Calculated properties

| formula | symmetry | case | method | remark | result | experiment |
|---|---|---|---|---|---|---|
| C4H6N4O3Se2 | P-1, triclinic | biaxially strained by -2.4% in the (100) plane | r²SCAN+D3(BJ) | doubtful | hole mass (harmonic mean over directions) 5.336 m_e | - |
| indium(II) sulfide (InS) | P6_3/mmc, hexagonal | under an applied pressure of 4 GPa | GLLB-SC | - | hole mass (harmonic mean over directions) 0.340 m_e | - |
| In4GeO4 | Cmc2_1, orthorhombic | - | DFT-PBEsol | - | hole mass (harmonic mean over directions) 2.402 m_e | - |
| nickel tantalate (NiTa2O6) | Cmmm, orthorhombic | - | DFT-r2SCAN | not the ground state; doubtful | hole mass (harmonic mean over directions) 2.782 m_e | - |
| lithium lutetium chloride (LiLuCl4) | I4_1/a, tetragonal | - | mBEEF | - | hole mass (harmonic mean over directions) 1.134 m_e | - |
| LiTlBr2Cl2 | Cm | - | rev-vdW-DF2 | doubtful | hole mass (harmonic mean over directions) 1.124 m_e | - |
| Cd5ZnS3Se3 | P3m1, trigonal | biaxially strained by -2.25% in the (10-10) plane | TPSS | - | hole mass (harmonic mean over directions) 0.299 m_e | - |
| Cd5Be3S7Te | Cm, monoclinic | uniaxial strain ∥ [010]: -3%, transverse dimensions constant | DFT-PBEsol | - | hole mass (harmonic mean over directions) 0.510 m_e; energy relative to the unstrained cell 6.398 meV/atom; uniaxial stress, positive in tension -3.024 GPa | - |
| MgBeGe2P4 | I-4, tetragonal | - | DFT-r2SCAN | - | hole mass (harmonic mean over directions) 0.320 m_e; shear modulus (Hill average) 48.10 GPa; Young's modulus (Hill average) 120.4 GPa; elastic constant C11 124.4 GPa; elastic constant C12 56.30 GPa | - |
| barium lead tin oxide (BaPbSn2O6) | Pmm2, orthorhombic | biaxially strained by -3% in the (010) plane | DFT-PBEsol | doubtful | hole mass (harmonic mean over directions) 1.350 m_e | - |
| Na2UO4 | Pbam | +3% shear strain between [010] and [100] | r²SCAN+D4 | - | hole mass (harmonic mean over directions) 3.331 m_e | - |
| C18H16N2O4 | P-1, triclinic | under an applied pressure of 3 GPa | PBEsol+D3(BJ) | doubtful | hole mass (harmonic mean over directions) 4.849 m_e | - |
| Rb2PbBr2I2 | I4/mmm, tetragonal | - | vdW-DF3-opt2 | - | hole mass (harmonic mean over directions) 0.305 m_e; shear modulus (Hill average) 5.40 GPa; Young's modulus (Hill average) 14.52 GPa; elastic constant C11 40.47 GPa; elastic constant C12 4.29 GPa | - |
| ZnSe | P42/mnm | -1.5% biaxial strain in the (100) plane | DFT-r2SCAN | - | hole mass (harmonic mean over directions) 0.376 m_e; energy relative to the unstrained cell 1.863 meV/atom; mean in-plane stress, positive in tension -0.663 GPa | unstrained ZnSe (phase not stated): hole mass 0.6 m_e (300 K, zincblende and wurtzite not distinguished) |
| strontium tin hafnium oxide (SrSnHf2O6) | R3, rhombohedral | - | DFT (LDA) | - | hole mass (harmonic mean over directions) 1.205 m_e | - |
| Al2SSe2 | Cc, monoclinic | uniaxial [001] strain of +0.5% | DFT-PBEsol | doubtful | hole mass (harmonic mean over directions) 0.755 m_e | - |
| Cs2AlInC4O12 | P-1, triclinic | - | DFT-HSE06 | doubtful: two programs disagree under PBEsol | hole mass (harmonic mean over directions) 4.971 m_e | - |
| copper zinc titanium selenide (Cu2ZnTiSe4) | I-42m, tetragonal | - | DFT-r2SCAN | - | hole mass (harmonic mean over directions) 1.565 m_e | - |
| ScSb3Se4Te2 | Cm, monoclinic | - | r²SCAN+D3(BJ) | - | hole mass (harmonic mean over directions) 0.517 m_e | - |
| Bi2ScS4Cl | C2/m | - | DFT-r2SCAN | - | hole mass (harmonic mean over directions) 0.663 m_e; shear modulus (Hill average) 20.91 GPa; Young's modulus (Hill average) 51.44 GPa; Poisson's ratio (Hill average) 0.230; longitudinal speed of sound in a polycrystal 3.301 km/s | - |
| C6H9N3S2 | P2_1, monoclinic | - | rVV10 | doubtful | hole mass (harmonic mean over directions) 3.698 m_e | - |
| CaBiO2Br | C2/m, monoclinic | - | DFT-r2SCAN | - | hole mass (harmonic mean over directions) 1.492 m_e | - |
| hafnium iron platinum antimonide (Hf2FePtSb2) | I-42d, tetragonal | biaxially strained by -1.2% in the (001) plane | AK13 | - | hole mass (harmonic mean over directions) 1.275 m_e | - |
| C28H16N2 | C2/c, monoclinic | shear strain of +1.2% between the [010] and [001] directions | rVV10 | - | hole mass (harmonic mean over directions) 4.102 m_e; energy relative to the unstrained cell -0.014 meV/atom; shear stress 0.023 GPa | - |